When an interstitial carbon atom (C_i) in GaN is calculated with r²SCAN (remark: this charge state isn't settled), the distance from the C atom to its nearest neighbour, N (charge 0) is 1.31 Å.